Computed values

crystal, case, theory, remark, result
Cl loss from MoO2Cl2* to give MoO2Cl* and Cl* on the Si-terminated (112) facet of tetragonal-phase MoSi2 already covered by 4.8 Cl adatoms per nm², lateral cell area: 1.24 nm², rev-vdW-DF2, "this method missed its lab check on clean surfaces' barriers; the surface itself rearranges; the layer rearranges into a higher form than its reference, and a lower one may exist", "activation energy from the adsorbed reactant 0.17 eV; transition-state energy relative to the gas-phase reactant -1.21 eV; ETS(covered) − ETS(clean), both relative to the gas phase 1.56 eV"
gas-phase reaction BiPh3 + H2O → BiPh2(OH) + C6H6, -, transition-state theory on r2SCAN-D4//PBE0-D3(BJ), not checked against measurements; the barrier from the reactants' complex may be much higher, log10 of the rate per molecule in s⁻¹ at a co-reactant partial pressure of 100 Pa and 200 °C -10.1; log10 of the rate per molecule in s⁻¹ at a co-reactant partial pressure of 100 Pa and 300 °C -7.9; log10 of the rate per molecule in s⁻¹ at a co-reactant partial pressure of 100 Pa and 400 °C -6.3
a-In-Ga-O (cation ratio In:Ga = 1:1), "O atom (bonded to 3 In and 1 Ga; 2.71 Å from the defect) at interstitial H (charge -1; as a hydroxyl; nearest metals In at 2.4 Å, In at 2.5 Å, Ga at 2.8 Å, In at 2.9 Å and In at 3.0 Å)", LAK on r2SCAN geometries, "such values missed their lab check; a learned potential made the glass; it may ionize in a larger cell; metals trap two of the electrons, and in HSE06 such forms are almost never as stable as charge +1; includes a lasting rearrangement of the glass; the sign means little, as η is near 1", C_Q (e²qQ/h) of ¹⁷O 2.89 MHz
reaction MoCp(CO)2(NO)(g) + 6 O2(g) → Mo(s) + 7 CO2(g) + 5/2 H2(g) + NO(g), -, rev-vdW-DF2, "this method missed its lab check, putting depositions too far uphill", E_elec(products) − E_elec(reactants) -22.78 eV; Gibbs free energy of reaction at 200 °C and 1 bar partial pressure of each gas -24.91 eV; Gibbs free energy of reaction at 300 °C and 1 bar partial pressure of each gas -25.29 eV; Gibbs free energy of reaction at 400 °C and 1 bar partial pressure of each gas -25.68 eV
gas-phase dissociative electron attachment e⁻ + YCl2(NEtMe) → YCl(NEtMe) + Cl⁻, -, ωB97M-V//ωB97X-D3(BJ), not checked against measurements, 0 K thermochemical threshold energy 1.84 eV
an antiparallel bilayer of WS2 on MoS2 in AbA CbC stacking, "sites lettered from the bottom, anions in capitals, strained to a common lattice", optB86b-vdW, not checked against measurements; sensitive to the choice of valence shells, relative energy with respect to AbA BaB stacking 16.67 meV per unit cell; perpendicular distance between facing atomic planes of neighbouring layers 3.133 Å
sapphire (Al2O3), tantalum atom occupying an aluminum lattice site (Ta_Al), DD-RSH-CAM, -, "nearest-neighbour distance dNN of Ta (neighbour: O), charge +2 1.90 Å; tantalum displacement from the lattice site in the +2 charge state 0.03 Å; nearest-neighbour distance dNN of Ta (neighbour: O), charge +1 1.90 Å; tantalum displacement from the lattice site in the +1 charge state 0.07 Å; nearest-neighbour distance dNN of Ta (neighbour: O), charge 0 2.03 Å; tantalum displacement from the lattice site in the 0 charge state 0.06 Å"
low-cristobalite SiO2(101) carrying 4.9 single silanol (≡Si–OH) sites per nm², "etch step (*O)3SiF + NH3(g) → (*O)2SiF(NH2) + *OH (NH3 breaking the Si-O back bond), 1.63 nm² slab model", transition-state theory on r2SCAN+rVV10, this method missed its lab check on barriers; a higher saddle may lie on the way, log10(r/s⁻¹) for barrier crossing per vacant site from the gas at 1 Torr and 250 °C -7.8; log10(r/s⁻¹) for barrier crossing per vacant site from the gas at 1 Torr and 600 °C -3.8; log10 of the rate constant in s⁻¹ for reaction from the adsorbed state at 25 °C -17.4; log10 of the rate constant in s⁻¹ for reaction from the adsorbed state at 250 °C -4.9; log10 of the rate constant in s⁻¹ for reaction from the adsorbed state at 600 °C 1.8
CrB-type SrGe, "r²SCAN geometry, c < a < b setting", r2SCAN+SOC + Boltzmann transport with a constant mean free path, not checked against measurements, "transverse ordinary magnetoresistance Δρ/ρ0 (three-axis mean, B × mean free path = 100 T·nm) 1.4 %; transverse ordinary magnetoresistance Δρ/ρ0 (three-axis mean, B × mean free path = 1000 T·nm) 52 %; longitudinal orbital MR (three-axis average, field × mean free path = 100 T nm) 0.29 %; longitudinal orbital MR (three-axis average, field × mean free path = 1000 T nm) 5.8 %"
reaction Ru(acac)2* → Ru(CH3C(O)CC(CH3)O)(acac)* + H* on Al-terminated RuAl(100), acac: acetylacetonate, r2SCAN+rVV10//rev-vdW-DF2, this method puts whole depositions too far uphill, reaction energy at infinite separation of the adsorbed species 0.13 eV
gaseous AlBr3(NHMe2), name: tribromo(dimethylamine)aluminium, ωB97M-V//ωB97X-D3(BJ), -, Al 3s weight in the excess-electron MO of the relaxed anion 38 %; Br 4p weight in the excess-electron MO of the relaxed anion 30 %; Al 3p weight in the excess-electron MO of the relaxed anion 22 %; weight of the relaxed anion's excess-electron orbital outside the span of the occupied free-atom shells 7 %; √⟨r²⟩ of the excess-electron orbital at the anion's equilibrium structure 2.4 Å
addition MoO2F2(g) + SiH4(g) → MoO(SiH3)(OH)F2(g), -, transition-state theory with Eckart tunneling on PW6B95-D3(BJ)//ωB97X-D3(BJ), not checked against measurements; may be far slower at low pressure, log10 of the high-pressure-limit rate constant (cm³ molecule⁻¹ s⁻¹) at 100 °C -35.1; log10 of the high-pressure-limit rate constant (cm³ molecule⁻¹ s⁻¹) at 200 °C -30.5; log10 of the high-pressure-limit rate constant (cm³ molecule⁻¹ s⁻¹) at 300 °C -27.4; log10 of the high-pressure-limit rate constant (cm³ molecule⁻¹ s⁻¹) at 400 °C -25.2